First-principles data

Task: estimate the LDA result for Ti3WNi2 (P4/mmm) (lattice parameters set to Ti3WIr2 values).
Answer: density of states within about 0.2 eV of the Fermi energy 1.237 states/eV per atom

Task: estimate the r2SCAN+D3(BJ) result for RaSnF6 (R-3).
Answer: static dielectric constant 8

Task: estimate the rVV10 result for CuCdI3 (C2/m).
Answer: ΔHf -0.7 eV per atom

Q: What does r²SCAN give for MgRuIrSn (Imm2)?
A: The a is 4.446 Å, the b lattice parameter is 4.446 Å, the lattice constant c is 6.288 Å, the density ρ is 11.66 g/cm3, the nearest-neighbor distance averaged over all atoms is 2.722 Å and the average distance from Mg to its 8 nearest neighbors is 2.723 Å.

Q: What does PBEsol give for SrLaPd2As2 (P-3m1)?
A: The B0 is 84 GPa.

Task: estimate the vdW-DF2 result for RbK2ScBr6 (R3) (remark: doubtful).
Answer: conduction-band effective mass 5.25 m_e

Task: estimate the PBEsol result for Ge2SiN4 (Fd-3m) (+1% biaxial strain in the (111) plane).
Answer: lowest Γ-point phonon frequency excluding acoustic modes (imaginary reported as negative) 139.8 cm-1, mean phonon thermal conductivity κph at a temperature of 300 K 41.75 W/m·K, lattice thermal conductivity perpendicular to the c axis at 300 K 41.25 W/m·K, κph ∥ c at 300 K 42.75 W/m·K and Tr(κL)/3 at 300 K with zero isotopic mass variance 44.11 W/m·K

Q: What does r2SCAN0 give for MgGa2SiN4 (I-42m)?
A: The calculated Eg is 5.2 eV.